DFT results

| Compound | Space group | System | Theory | Ionization potential [eV] |
|---|---|---|---|---|
| CaCr2Se4 | P2/m | (111) surface | DFT (r2SCAN) | 4.88 |
| InPS$_4$(100) | I$\bar{4}$, #82 | - | DFT (r2SCAN) | 6.58 |
| ZnBe3Te4 | I-42m | (102) surface | r2SCAN+rVV10 | 5.50 |
| cubic ZrV$_2$O$_7$(100) | Pa$\bar{3}$, #205 | - | DFT (r2SCAN) | 8.81 |
| CaZnOS(10$\bar{1}$0) | P6$_3$mc, #186 | - | DFT (r2SCAN) | 5.43 |
| Li$_2$PbGeS$_4$(101) | I$\bar{4}$2m, #121 | - | DFT (r2SCAN) | 5.44 |
| TlBiP$_2$S$_6$(10$\bar{1}$) | P2$_1$, #4 | - | r2SCAN+rVV10 | 6.15 |
| Bi2(SO3)2(SO4) | C2/c | (010) surface | DFT (r2SCAN) | 7.59 |
| chalcopyrite MgSiP$_2$(110) | I$\bar{4}$2d, #122 | - | DFT (r2SCAN) | 5.64 |
| scheelite-type CaMoO4 | I41/a | (001) surface | DFT (r2SCAN) | 7.74 |
| Ba$_3$Sb$_2$O(010) | Pbam, #55 | - | DFT (r2SCAN) | 1.79 |
| Sr$_2$HfS$_4$(001) | Pbca, #61 | - | r2SCAN+rVV10 | 4.88 |